Simulation summary

We ran r2SCAN on Eu₃GaO in I4/mcm, tetragonal and found that its computed bandgap is 0.00 eV.
We ran r2SCAN+rVV10 on Cu₃SiSe₄ in I4̄2m, tetragonal and found that its volume per atom is 20.2 A^3/atom.
When Ba6In2O9 in I4/m is calculated with r2SCAN, the E_form is -2.52 eV per atom.
When a (001)-oriented surface of In₄Te₃Se in P2/c, monoclinic is calculated with r2SCAN+rVV10, the workfunction is 4.11 eV.
When Mg₂Zr₃N₅ in C2/m, monoclinic is calculated with r2SCAN, the ΔE_H* (r2SCAN) is 0.11 eV.
When TiSn₂O₄ in P4₂/mbc, tetragonal is calculated with r2SCAN, the magnetic moment per atom is 0.00 μB per atom.
When KNaCdTe₂ in P3m1, trigonal is calculated with r2SCAN+rVV10, the magnetic moment per atom is 0.00 μB per atom.
We ran the study of a defect in DD-RSH-CAM (on r2SCAN+rVV10's structures) on Te on I's site in In2HfI6 in P21/c and found that its EC − ED (DD-RSH-CAM) is 1.66 eV, its defect acceptor level above the VBM (DD-RSH-CAM) is 0.94 eV and its depth of the deepest CTL from the closest band edge (DD-RSH-CAM functional) is 0.94 eV.